Formula; Symmetry; Case; Theory; Remark; Result
anatase TiO2; I41/amd; Mn substitutional on Ti, net spin 3 μB at charge 0 and 4 μB at charge -1; HSE06; such energies were too low in their lab check; "photon energy of vertical emission on electron capture at charge 0, if radiative 0.26 eV; vertical optical ionization energy, electron to the conduction band, initial charge state -1 2.50 eV"
sapphire (Al2O3); -; Sn substitutional on Al, net spin 1 μB at charge 0 and 0 μB at charge -1; DD-r2SCAN; "one charge is never the lowest (negative U); such values missed their lab check"; "photon energy of vertical emission on electron capture at charge 0, if radiative 1.52 eV; vertical optical ionization energy, electron to the conduction band, initial charge state -1 4.82 eV; vertical emission energy for recombination of a valence band hole with the defect in charge state -1 5.33 eV; vertical optical transition energy for hole ionization at q = 0 8.63 eV"
GaN; -; Zn-Mg pair (Zn_{Ga}–Mg_{Ga}), net spin 1 μB at charge -1 and 0 μB at charge -2; HISS; "the pair isn't bound at some charges; such values missed their lab check"; "photon energy of vertical emission on electron capture at charge -1, if radiative 1.92 eV; vertical optical ionization energy, electron to the conduction band, initial charge state -2 3.31 eV; vertical emission energy for recombination of a valence band hole with the defect in charge state -2 0.75 eV; vertical optical transition energy for hole ionization at q = -1 2.14 eV"
monoclinic HfO2; -; vacancy-S pair (V_{O}–S_{O}), on the O site with 3 Hf neighbours at a mean 2.08 Å and the O site with 3 Hf neighbours at a mean 2.08 Å, net spin 0 μB at charge +2 and 1 μB at charge +1, in a metastable form at charge +1; r2SCAN; "it has rearranged away from the named sites; the host also self-traps holes; such energies were too low in their lab check"; "vertical emission energy for recombination of a valence band hole with the defect in charge state +1 2.43 eV; vertical optical transition energy for hole ionization at q = +2 4.42 eV"
Si; -; Se-Au pair (Se_{Si}–Au_{Si}), net spin 1 μB at charge 0 and 0 μB at charge -1; HISS; such values missed their lab check; "photon energy of vertical emission on electron capture at charge 0, if radiative 0.09 eV; vertical optical ionization energy, electron to the conduction band, initial charge state -1 0.40 eV; vertical emission energy for recombination of a valence band hole with the defect in charge state -1 1.02 eV; vertical optical transition energy for hole ionization at q = 0 1.33 eV"
AlN; -; vacancy-C pair (V_{Al}–C_{N}), net spin 1 μB at charge -1 and 0 μB at charge -2; HISS; "one charge is never the lowest (negative U); such values missed their lab check"; "photon energy of vertical emission on electron capture at charge -1, if radiative 2.87 eV; vertical optical ionization energy, electron to the conduction band, initial charge state -2 4.54 eV; vertical emission energy for recombination of a valence band hole with the defect in charge state -2 2.08 eV; vertical optical transition energy for hole ionization at q = -1 3.75 eV"
cubic Y2O3; Ia-3; Cu substitutional on Y, on the Y site with 6 O neighbours at a mean 2.28 Å, net spin 2 μB at charge 0 and 1 μB at charge -1, in a metastable form at charge 0; r2SCAN; such energies were too low in their lab check; "photon energy of vertical emission on electron capture at charge 0, if radiative 2.36 eV; vertical optical ionization energy, electron to the conduction band, initial charge state -1 4.54 eV"
4H-SiC; P63mc; B on C's site next to a vacancy of C, on the quasi-cubic site of C and the quasi-cubic site of C, net spin 0 μB at charge +1 and 1 μB at charge 0; DD-r2SCAN; such values missed their lab check; "photon energy of vertical emission on electron capture at charge +1, if radiative 0.87 eV; vertical optical ionization energy, electron to the conduction band, initial charge state 0 2.11 eV; vertical emission energy for recombination of a valence band hole with the defect in charge state 0 1.40 eV; vertical optical transition energy for hole ionization at q = +1 2.63 eV"
monoclinic Ga2O3; -; H-vacancy pair (H_{i}–V_{Ga}), on the Ga site with 4 O neighbours at a mean 1.84 Å, net spin 1 μB at charge -1 and 0 μB at charge -2, in a metastable form at charge -1; HISS; such values missed their lab check; "photon energy of vertical emission on electron capture at charge -1, if radiative 1.70 eV; vertical optical ionization energy, electron to the conduction band, initial charge state -2 4.67 eV"
A-type La2O3; -; Co substitutional on La, net spin 5 μB at charge +3 and 6 μB at charge +2; r2SCAN; "the same atoms are lower as another defect; may be a broken-symmetry spin state; the spin is unsure; one charge would lose its carrier to a band; such energies were too low in their lab check"; photon energy of vertical emission on electron capture at charge +3, if radiative 3.58 eV
zircon-type HfSiO4; -; Zn substitutional on Hf, net spin 0 μB at charge 0 and 1 μB at charge -1, in a metastable form at charge -1; r2SCAN; "the spin is unsure; one charge is never the lowest (negative U); less sure for a partly filled level; such energies were too low in their lab check"; "photon energy of vertical emission on electron capture at charge 0, if radiative 1.29 eV; vertical optical transition energy for hole ionization at q = 0 4.70 eV"
monoclinic ZrO2; P21/c; As on Zr's site, net spin 0 μB at charge +1 and 1 μB at charge 0; r2SCAN; "one charge is never the lowest (negative U); the host also self-traps holes; such energies were too low in their lab check"; "vertical emission energy for recombination of a valence band hole with the defect in charge state 0 0.25 eV; vertical optical transition energy for hole ionization at q = +1 3.88 eV"